- tetragonal lead titanate, Al_i center: r2SCAN with HSE06 band edges (remark: a lower state may be missing; a further charge may be stable) highest stable defect charge state 3 e, lowest thermodynamically stable charge state 1 e
- paratellurite (tellurium dioxide), Sb_Te center: r2SCAN with HSE06 band edges (remark: a further charge may be stable; this method missed its lab check) highest stable defect charge state 1 e, lowest thermodynamically stable charge state -1 e
- wurtzite GaN in P63mc, interstitial Ar: HSE06 (remark: the carriers may be the host's own; a lower state may be missing; this method missed its lab check) highest stable defect charge state 2 e, lowest thermodynamically stable charge state 0.00 e
- wurtzite CdSe in P63mc, Ge on Se's site: r2SCAN+rVV10 with HSE06 band edges (remark: a further charge may be stable; a charge may not be stable) highest stable defect charge state 4 e
- polar orthorhombic hafnium oxide in Pca21, orthorhombic, Ta_Hf center: DD-RSH-CAM (remark: a further charge may be stable; this method missed its lab check) highest stable defect charge state 1 e, lowest thermodynamically stable charge state -5 e
- diamond-cubic germanium in Fd-3m, cubic, Nb_Ge center: r2SCAN with HSE06 band edges (remark: a further charge may be stable; this method missed its lab check) highest stable defect charge state 1 e
- monoclinic arsenic triselenide, O_i center: r2SCAN+rVV10 with HSE06 band edges (remark: a further charge may be stable; a lower state may be missing) highest stable defect charge state 0.00 e, lowest thermodynamically stable charge state -2 e
- 2H-molybdenum ditelluride in P63/mmc, hexagonal, Sb_Mo center: r2SCAN+rVV10 with HSE06 band edges (remark: this method missed its lab check) highest stable defect charge state 1 e
- YAl3N4 in Cm, monoclinic, Ni_Al center, ordered compound, not a random alloy, Wyckoff site 2a, 4 × N at d_avg = 1.96 Å: HSE06 (remark: the carriers may be the host's own; a charge may not be stable; this method missed its lab check) highest stable defect charge state 4 e
- zinc blende ZnSe in F-43m, cubic, H_i center: HSE06 highest stable defect charge state 1 e, lowest thermodynamically stable charge state -1 e
- α-germanium selenide, B_Ge center: r2SCAN+rVV10 with HSE06 band edges (remark: a further charge may be stable; this method missed its lab check) highest stable defect charge state 1 e, lowest thermodynamically stable charge state -1 e
- α-silicon nitride, Fe_Si center, 6c site, 4-fold coordinated by nitrogen, average site–N distance 1.74 Å: DD-RSH-CAM (remark: the carriers may be the host's own; a charge may not be stable; this method missed its lab check) highest stable defect charge state 2 e
- 2H-molybdenum diselenide, La_Mo center: r2SCAN+rVV10 with HSE06 band edges (remark: this method missed its lab check) highest stable defect charge state 0.00 e
- GeSi3 in P-4m2, tetragonal, Pd_Ge center, alloy with ordered site occupancies: r2SCAN with HSE06 band edges (remark: this method missed its lab check) highest stable defect charge state 1 e
- 4H-SiC in P63mc, vanadium (V, which isn't a vacancy) on Si's site, on the 2a site with 4 C neighbours at a mean 1.88 Å: r2SCAN with HSE06 band edges (remark: this method missed its lab check) highest stable defect charge state 1 e, lowest thermodynamically stable charge state -1 e
- In3AlAs4 in P-43m, cubic, Ge_In center, alloy with ordered site occupancies: r2SCAN+rVV10 with HSE06 band edges (remark: this method missed its lab check) highest stable defect charge state 1 e, lowest thermodynamically stable charge state 0.00 e
- cubic strontium titanate in Pm-3m, cubic, Cl_i center: HSE06 (remark: a lower state may be missing; the guest may have taken a host atom's site; this method missed its lab check) highest stable defect charge state 1 e, lowest thermodynamically stable charge state -1 e
- zinc blende cadmium sulfide in F-43m, cubic, O_S center: DD-RSH-CAM highest stable defect charge state 2 e, lowest thermodynamically stable charge state 0.00 e
- monoclinic zirconia in P21/c, monoclinic, Cr_Zr center: DD-RSH-CAM (remark: this method missed its lab check) highest stable defect charge state 2 e, lowest thermodynamically stable charge state -2 e
- rutile titanium dioxide, Ni_i center: HSE06 (remark: a lower state may be missing; a further charge may be stable; this method missed its lab check) highest stable defect charge state 4 e, lowest thermodynamically stable charge state 0.00 e
- zinc blende gallium antimonide in F-43m, cubic, As_i center: DD-RSH-CAM (remark: a lower state may be missing; this method missed its lab check) highest stable defect charge state 1 e, lowest thermodynamically stable charge state -1 e
- indium gallium zinc oxide in R3m, rhombohedral, Ar_i center: DD-RSH-CAM (remark: the carriers may be the host's own; a lower state may be missing; this method missed its lab check) highest stable defect charge state 2 e, lowest thermodynamically stable charge state 0.00 e
- hexagonal lanthanum oxide in P-3m1, trigonal, P_La center: DD-RSH-CAM (remark: a further charge may be stable) highest stable defect charge state 2 e, lowest thermodynamically stable charge state 0.00 e
- tellurium-I, As_i center: DD-RSH-CAM (remark: a lower state may be missing; this method missed its lab check) highest stable defect charge state 1 e, lowest thermodynamically stable charge state -1 e
- 2H-WS2 in P63/mmc, Sn on W's site: DD-RSH-CAM (remark: a lower state may be missing) highest stable defect charge state 0.00 e
- Sn on In's site beside a vacancy of Se in free-standing monolayer InSe: dielectric-dependent range-separated hybrid r2SCAN most positive thermodynamically stable charge 1 e, minimum stable charge state -1 e
- zinc blende gallium arsenide in F-43m, cubic, Li_i center: DD-RSH-CAM (remark: a lower state may be missing; this method missed its lab check) highest stable defect charge state 1 e, lowest thermodynamically stable charge state 0.00 e
- alpha-quartz germanium dioxide, Zr_Ge center: HSE06 (remark: the carriers may be the host's own; a charge may not be stable) highest stable defect charge state 2 e
- bixbyite yttrium oxide, As_i center: r2SCAN with HSE06 band edges (remark: a lower state may be missing; a further charge may be stable) highest stable defect charge state 5 e, lowest thermodynamically stable charge state -3 e
- rutile tin dioxide, Cu_Sn center: r2SCAN with HSE06 band edges (remark: this method missed its lab check) highest stable defect charge state 1 e, lowest thermodynamically stable charge state -1 e
- neighbouring S vacancies within a single S atomic plane of free-standing monolayer 1T-SnS2: HSE06 most positive thermodynamically stable charge 2 e, minimum stable charge state 0.00 e
- ferroelectric lithium tantalate, C_Ta center: HSE06 (remark: not checked against measurements) highest stable defect charge state 3 e, lowest thermodynamically stable charge state -1 e